1. BeP<sub>2</sub>(001) surface [No. 14], 10.3 Å slab: r²SCAN+D3(BJ)-ATM surface energy per unit area 1.34 J m⁻²
2. YNi<sub>6</sub>Ge<sub>6</sub>(10-11) surface [No. 191], 3.8 Å slab: r2SCAN surface energy per unit area 1.33 J m⁻²